Simulation summary

potassium magnesium arsenide KMg₄As₃ (space group P4/mmm), element: K | PBEsol, harmonic | lowest non-acoustic phonon frequency at Γ using the PBEsol functional (negative values denote imaginary modes): 42 cm⁻¹ | highest zone-centre vibrational frequency in PBEsol neglecting LO–TO splitting: 309 cm⁻¹ | PBEsol frequency of the softest cell-doubling mode (negative values denote imaginary modes): 8 cm⁻¹ | largest imaginary phonon frequency from PBEsol (shown as negative, 0 if none): 0 cm⁻¹ | upper edge of the PBEsol phonon spectrum: 369 cm⁻¹ | mean vibrational frequency calculated with the PBEsol functional: 173 cm⁻¹
Ni₅Al₃ intermetallic (space group Cmmm) | r²SCAN | volume: 11.3 Å³/atom
InGaSe2S (space group Cc) | r²SCAN | static k value: 10.4
thorium copper silicide Th₂CuSi₃ (space group P6̄m2) | PBEsol | electrical resistivity of a square nanowire 8 nm wide at 300 K: 23.0 μΩ·cm